Simulation summary

* ordered GaSe₀.₂₅S₀.₇₅, 2D sheet, +1.6% in-plane uniaxial strain perpendicular to the shortest lattice vector: r2SCAN meta-GGA (remark: doubtful) VBM depth below vacuum 6.31 eV
* Sb₂STe₂, 2D sheet: PBE+D3(BJ) (remark: doubtful) VBM depth below vacuum 5.70 eV
* BiInBr₆, 2D sheet, strained +4.8% along both in-plane axes: HSE06 hybrid DFT VBM depth below vacuum 7.93 eV
* BiSb₃Se₂Te₄, 2D sheet, uniaxial Δa/a0 = +1% at fixed transverse dimensions, with a the shortest lattice vector: HSE06@PBE (remark: doubtful: the step to a band edge, which was taken from another method's bands, may not hold here) VBM depth below vacuum 5.28 eV
* Bi₂SSeTe, 2D sheet: r2SCAN meta-GGA (remark: doubtful) VBM depth below vacuum 6.20 eV
* Hf₂TiS₆, 2D sheet, strained +0.5% along both in-plane axes: vdW-DF VBM depth below vacuum 6.38 eV
* SnZnSSe, 2D sheet: HSE06 hybrid DFT (remark: doubtful) VBM depth below vacuum 5.09 eV
* ordered GaTe₀.₅Se₀.₅, 2D sheet: HSE06@PBE (remark: doubtful) VBM depth below vacuum 5.95 eV
* ZnSnO2, sheet: DFT (PBEsol) (remark: doubtful) VBM depth below vacuum 4.10 eV
* SnPt₂S₂Te₃Se, 2D sheet, +1.2% uniaxial strain along the shortest lattice vector: r²SCAN+rVV10 (remark: doubtful) VBM depth below vacuum 5.59 eV
* MoSSe, 2D sheet: DFT-LDA VBM depth below vacuum 5.90 eV
* NaSbSeTe, 2D sheet, -1.2% uniaxial strain along the shortest lattice vector: rev-vdW-DF2 VBM depth below vacuum 4.86 eV